{"compound": "Pb2CdO2I2", "space_group": "C2/m", "system": "sheet, 2 layers", "method": "HISS", "calculated E_g [eV]": 3.49}
{"compound": "MgCaSb", "space_group": "I4/mmm", "method": "DFT-PBEsol", "calculated E_g [eV]": 0.00}